Computed values

1. Sr2ScWO6 in P-1: r²SCAN+U (remark: has imaginary modes) phonon ω_min (imaginary modes negative) -28 cm-1, frequency of the highest phonon mode 836 cm-1
2. La4VOSe6 in P63mc: r²SCAN and PBEsol+U (remark: signs depend on the cell's orientation) d15 -6.1 pC/N, d31 0.3 pC/N, d33 -2.1 pC/N
3. Cu4Ga3AlSe8 in P1: r2SCAN meta-GGA (remark: signs depend on the cell's orientation) piezoelectric polarisation per unit strain, e11 0.00 C/m2, piezoelectric polarisation per unit strain, e12 0.00 C/m2, piezoelectric polarisation per unit strain, e13 0.00 C/m2, piezoelectric polarisation per unit strain, e14 0.00 C/m2, piezoelectric polarisation per unit strain, e15 0.01 C/m2, piezoelectric polarisation per unit strain, e16 -0.01 C/m2
4. Y5As4P in I4/m: r2SCAN meta-GGA λ_ep 0.10, percentage of the electron-phonon coupling constant λ from the three lowest branches 5 %, superconducting T_c 0.00 K, T_c^aniso 0.00 K, electronic specific heat coefficient γ including electron-phonon enhancement 1.9 mJ/(K² mol of formula units), density of states at the Fermi level for both spins 0.07 per eV per atom
5. RbZn2(BO3)Cl2 in R32, holes: HSE06 with spin–orbit coupling S (300 K, doping 1e+18 cm⁻³) 672 uV/K, S (300 K, doping 1e+19 cm⁻³) 474 uV/K, S (300 K, doping 1e+20 cm⁻³) 276 uV/K, S (300 K, doping 1e+21 cm⁻³) 91 uV/K
6. Co4SnSe8 in F-43m: r2SCAN meta-GGA avg. on-site spring constant k of Co 202 N/m, avg. on-site spring constant k of Sn 182 N/m, avg. on-site spring constant k of Se 146 N/m
7. Ba3Tm2O5Cl2 in I4/mmm: r2SCAN meta-GGA electronic dielectric constant 3.62, index of refraction (n) 1.90, Δn 0.017, electronic zero-frequency reflectivity R(0) 0.097, α_e 26.3 Å³ per formula unit, highest polar LO phonon frequency 739 cm-1
8. scheelite-type KReO4: r2SCAN meta-GGA Fröhlich α (electrons) 6.90, hole Fröhlich coupling constant 10.1, effective LO phonon energy ħω_LO 33 meV